First-principles data

| compound | symmetry | functional | remark | E_form [eV/atom] |
|---|---|---|---|---|
| LaAlTa2O8 | P2 | SevenNet-l3i5+D3(BJ) (machine-learned potential) | - | -3.0 |
| IrNi₇GeSi₇ | Pm, no. 6 | r2SCAN+rVV10 | doubtful: it includes the strain energy of another functional's geometry | -0.5 |
| Ga₆NP₃As₂ | Pm, no. 6 | PET-MAD-S 1.6 (machine-learned potential) | - | -0.4 |
| PdAgZn₂ | Fm-3m, no. 225 | LDA | doubtful: it includes the strain energy of another functional's geometry | -0.3 |
| TaHf2S4Se2 | Cm | PET-OMat-S (machine-learned potential) | doubtful: it includes the strain energy of another functional's geometry | -1.2 |
| RuNiSi | Pnma | HSE06 | doubtful: it includes the strain energy of another functional's geometry | -0.6 |
| BiSbTe₃ | Pmn2₁, no. 31 | r2SCAN+D4 | doubtful: it includes the strain energy of another functional's geometry | -0.2 |
| Ag₂Sn | I4/mmm, no. 139 | PBEsol | - | 0.0 |
| TaNbNi₂Al₄ | Cm, no. 8 | BEEF-vdW | doubtful: it includes the strain energy of another functional's geometry | -0.2 |
| Cr₃W₃Pt₂ | R32, no. 155 | HSE06 | doubtful: it includes the strain energy of another functional's geometry | 0.2 |
| TiTaPtAl₃ | Amm2, no. 38 | r2SCAN | - | -0.6 |
| Fe₄Pt₂Pd₂GaSi₂Ge | I4mm, no. 107 | r2SCAN | - | -0.3 |